ZrWAl (Imma, #74)
functional: r²SCAN
Fermi-level DOS projected onto Zr 4d orbitals (per eV per Zr atom): 1.16
Fermi-level DOS projected onto W 5d orbitals (per eV per W atom): 0.67
Fermi-level DOS projected onto Al 3p orbitals (per eV per Al atom): 0.17

Sr₄Ti₄O₁₁ (Amm2, #38)
functional: r²SCAN+U
Fermi-level DOS projected onto Sr 4d orbitals (per eV per Sr atom): 0.028
Fermi-level DOS projected onto Ti 3d orbitals (per eV per Ti atom): 0.71
Fermi-level DOS projected onto O 2p orbitals (per eV per O atom): 0.022